Computed values

compound & system & theory & remark & log10 kr (s⁻¹, ZPE-corrected, T = 125 °C) & log10 kr (s⁻¹, ZPE-corrected, T = 400 °C) \\
\hline
oxygen atom at a regular site near the amorphous SiO2/amorphous InGaZnO4 interface & 1.5 Å into the amorphous SiO2 from interface 2, total charge +1, reaction: among the atoms of O-H, a step that breaks Ga-O, Zn-O, Zn-O and O-H and forms Ga-O and O-H & HISS + transition-state theory with a kT/h prefactor & one path at one site in one model; a more direct path may be much lower; an end point may not be fully relaxed; more than one step, with one saddle converged; not checked against measurements & -0.9 & 5.0 \\
a Si dangling bond (backed by two O and one Si) near the interface of SiO2 on Si(110) & 1.4 Å into the amorphous SiO2 from interface 1, total charge +1, reaction: Si-H → bare Si + H in a nearby bond & r²SCAN + transition-state theory with a kT/h prefactor & one path at one site in one model; the same calculation in HSE06 missed its lab check & 7.5 & 10.0 \\
near-interface Si dangling bond with two C and one N back-bonds at nitrided SiO2 on 4H-SiC(11-20) & 0.6 Å into the 4H-SiC from interface 1, total charge 0, reaction: Si• + HCl → Si-Cl + H & LC-ωPBE + transition-state theory with a kT/h prefactor & one path at one site in one model; the products have a lower arrangement; not checked against measurements & 6.5 & 9.3 \\
an N dangling bond (backed by two Si) near the interface of Si4O5N2 on Si(001) & 4.6 Å into the amorphous Si4O5N2 from interface 2, total charge 0, reaction: N-H + H′2 → N-H′ + HH′ & HSE06 + transition-state theory with a kT/h prefactor & one path at one site in one model; not checked against measurements & -25.8 & -9.7 \\
SiO2 on strained Si0.75Ge0.25(001), lattice-matched in-plane to Si & Si dangling bond (backed by two Si and one Ge, a centre of the Pb family) near the interface, 0.9 Å into the Si0.75Ge0.25 from interface 1, total charge +1, reaction: Si-H + H in a bond of the channel → bare Si + H2 & HISS + transition-state theory with a kT/h prefactor & one path at one site in one model; the same calculation in HSE06 missed its lab check & 5.4 & 8.7 \\
an O vacancy near the interface of Hf0.5Zr0.5O2/SiO2 on Si(001) & 4.6 Å into the amorphous Hf0.5Zr0.5O2 from interface 2, the first interface of SiO2 with Hf0.5Zr0.5O2, total charge +1, reaction: H in the O vacancy → the vacancy + H on a nearby anion & HISS + transition-state theory with a kT/h prefactor & one path at one site in one model; an end point may not be fully relaxed; more than one step, with one saddle converged; the end differs between HSE06 and r2SCAN; not checked against measurements & 5.7 & 8.9 \\
As dangling-bond centre with one As, one Ga and one In neighbour near the interface of Al2O3 and As-terminated In0.5Ga0.5As(001) & 1.4 Å into the In0.5Ga0.5As from interface 2, the lower As-terminated (001) face of In0.5Ga0.5As against Al2O3, total charge 0, reaction: among the atoms of As• + HF, a step that breaks As-H and forms As-H & r²SCAN + transition-state theory with a kT/h prefactor & one path at one site in one model; a more direct path may be much lower; more than one step, with one saddle converged; the products have a lower arrangement; not checked against measurements & -12.0 & -1.6 \\
O vacancy near the interface of La-doped HfO2/SiO2 on Si(001) & 4.8 Å into the amorphous HfO2 from interface 2, the first interface of SiO2 with HfO2, total charge +1, reaction: H in the O vacancy → the vacancy + H on a nearby anion & HISS + transition-state theory with a kT/h prefactor & one path at one site in one model; the products have a lower arrangement; not checked against measurements & 5.4 & 8.7 \\
regular Si-O bond near the interface of SiO2 on the polar faces of GaN & 1.3 Å into the amorphous SiO2 from interface 1, the Ga face, (0001), of GaN against SiO2, total charge 0, reaction: Si-O + H2O → Si-OH + H-O & r²SCAN + transition-state theory with a kT/h prefactor & one path at one site in one model; an end point may not be fully relaxed; more than one step, with one saddle converged; the products have a lower arrangement; not checked against measurements & -12.9 & -2.1 \\
oxygen vacancy near the a-Al2O3/a-In3GaZn2O8 interface & 0.4 Å into the amorphous Al2O3 from interface 2, total charge +1, reaction: H in the O vacancy → the vacancy + H on a nearby anion & HSE06 + transition-state theory with a kT/h prefactor & one path at one site in one model; the products have a lower arrangement; not checked against measurements & 8.1 & 10.3 \\
Ge dangling bond with two Ge and one Si back-bond near the SiO2/Si0.25Ge0.75(001) interface, the Si0.25Ge0.75 relaxed & 0.5 Å into the Si0.25Ge0.75 from interface 2, total charge 0, reaction: Ge• + H2 → Ge-H + H & HSE06 + transition-state theory with a kT/h prefactor & one path at one site in one model; the released atom ends up bonded, not free; this method missed its lab check & 1.0 & 6.1 \\
a Si dangling bond (backed by one Ge, one O and one Si) near the interface of HfO2/SiO2 on Si0.75Ge0.25(001) strained to Si & 0.6 Å into the Si0.75Ge0.25 from interface 1, the upper (001) face of Si0.75Ge0.25 against SiO2, total charge 0, reaction: Si-H → bare Si + H on a nearby anion & r²SCAN + transition-state theory with a kT/h prefactor & one path at one site in one model; the products have a lower arrangement; the same calculation in HSE06 missed its lab check & 11.0 & 12.0 \\
normal Si-Si linkage near the interface of Si-lattice-matched strained Si0.5Ge0.5(001) with SiO2 & 1.6 Å into the Si0.5Ge0.5 from interface 1, total charge 0, reaction: Si-Si + H2 → Si-H + H-Si & r²SCAN+rVV10 + transition-state theory with a kT/h prefactor & one path at one site in one model; not checked against measurements & -5.1 & 2.5 \\